compound; symmetry; case; theory; result
MgFeGe; P-62m; -; PW91; "DOS near E_F (about ±0.2 eV) 0.711 states/eV per atom; spin polarisation near the Fermi level -45.19 %; maximum spin magnetic moment on a single atom 1.850 μ_B"
O1-nickel dioxide; -; biaxial ε_∥ = +1.5%, (0001) plane; PET-OMAD-S+D3(BJ) (machine-learned potential); frequency of the lowest Γ-point optical mode (negative values denote imaginary frequencies) 469.2 1/cm